Calculated properties

At the HSE06 level, a substitutional Na impurity at the Cu site adjacent to H in an interstitial position in Cu$_{2}$O (space group Pn-3m) (remark: Na_Cu–H_i(-1) is lower with its parts further apart; shallow levels aren't counted) shows a lowest stable charge of -1 e.